Computed values

According to DFT-HSE06, a Si atom (bonded to 1 O at 1.62 Å, 1 H at 1.69 Å and 2 Si at 2.34 to 2.38 Å; bonded to the added H; 1.0 Å into the Si from the interface) at interstitial H (charge +1; 1.9 Å into the Si from the interface) in a stack of SiO$_2$/Si(001) (model 2) (remark: one small model of the interface) has a ground-state Si partial charge from intrinsic atomic orbitals of 0.82 e. According to DFT-HSE06, a Si atom (bonded to 1 O at 1.61 Å, 2 C at 1.86 to 1.88 Å and 1 Si at 2.17 Å; bonded to the added Si; 0.6 Å into the 4H-SiC from the interface at the Si face (0001) of 4H-SiC) at Si on C's site (charge 0; 1.1 Å into the 4H-SiC from the interface at the Si face (0001) of 4H-SiC) in a stack of SiO$_2$/4H-SiC (polar faces) (remark: one small model of the interface) has a ground-state Si partial charge from intrinsic atomic orbitals of 1.09 e.